r2SCAN+rVV10 run on monoclinic Sb2F5 (C2) finished: net magnetization = 0.00 Bohr magnetons per atom
DFT (r2SCAN) run on Si(SeO3)2 (P63mc) finished: formation energy from the elements = -1.27 eV atom⁻¹
r2SCAN+rVV10 run on monoclinic CoMnSe3 (C2/m) finished: atomic volume = 18.5 Å3/atom
DFT (r2SCAN) run on rhombohedral CaGaBr3 (01-12) (R-3c) (remark: perhaps lowered by a distortion) finished: γ_surf = 0.17 J/m^2
DFT (r2SCAN) run on ThScAu2InSn (I-4) finished: atomic volume = 25.1 Å3/atom
r2SCAN+DMFT at 600 K run on orthorhombic LaNbO3 (Pnma), double counting: following, bands: r2scan, kelvin: 600 finished: proportion of states on the magnetic ions at the poorer edge of the DMFT band gap, defined as 0 if the gap is absent or set by a broad band = 0.00 %
r2SCAN+rVV10 run on orthorhombic Ni3RuSb3 (Cmcm) finished: formation energy from the elements = -0.19 eV atom⁻¹
DFT (r2SCAN) run on monoclinic Ca5Nb3O12 (P21/c) finished: atomic volume = 12.7 Å3/atom
r2SCAN+rVV10 run on monoclinic MgNiFeSnSe4 (Pm) finished: calculated energy band gap = 0.00 eV
DFT (PBEsol) run on monoclinic SrC2 (P2) finished: B0 = 63 GPa
r2SCAN+U run on Sr2LaMnGeF5 (P63mc) finished: atomic volume = 18.5 Å3/atom
r2SCAN+U run on hexagonal MnHfO3 (10-10) (P63cm) finished: γ_surf = 1.30 J/m^2